Calculated properties

Task: estimate the HSE06 hybrid DFT result for SnGe3S2Te2 [Cm].
Answer: calculated VBM–CBM gap 0.41 eV

Q: What does DFT (PBEsol) give for W5Mo4 [I4/mmm]?
A: The calculated VBM–CBM gap is 0.00 eV.

Q: What does HSE06 hybrid DFT give for Na2ScSbS4 [P2/m]?
A: The calculated VBM–CBM gap is 2.15 eV.

Q: What does rev-vdW-DF2 give for a (001) film of ScZr8 (thickness ≈ 9 Å, Hf substituted for the outermost Sc)?
A: The calculated VBM–CBM gap is 0.00 eV.